compound  system  theory  remark  result
initially clean monoclinic ZrO2(-111) with 3.0 O per nm² each replaced by 2 Br  1.33 nm² slab cell  r2SCAN+rVV10  -  highest occupied level of the slab (relative to vacuum) -7.06 eV; lowest unoccupied level of the slab (relative to vacuum) -4.14 eV
bare amorphous HfO2  1.19 nm² cell  HSE06-D3(BJ)//r2SCAN+rVV10  one patch of a glass that a learned potential made  highest occupied level of the slab (relative to vacuum) -7.79 eV; lowest unoccupied level of the slab (relative to vacuum) -2.43 eV
hydrogen-terminated silicon (111) with one Si-H bond per top-layer atom  etch step (*Si)3Si• + HBr(g) → (*Si)3SiBr + H(g) (the dangling bond taking Br from HBr), A_cell = 1.15 nm²  r2SCAN+rVV10  its k-points omit Γ, so the gap may be too wide  highest occupied level of the slab (before the step, relative to vacuum) -5.06 eV; lowest unoccupied level of the slab (before the step, relative to vacuum) -3.96 eV; highest occupied level of the slab (after the step, with any gaseous product gone, relative to vacuum) -5.25 eV
OCH3-covered SiO2(101) in the α-cristobalite phase with an areal density of 4.9 OCH3/nm²  in-plane cell area 1.63 nm²  HSE06-D3(BJ)//r2SCAN+rVV10  -  highest occupied level of the slab (relative to vacuum) -7.58 eV; lowest unoccupied level of the slab (relative to vacuum) -0.55 eV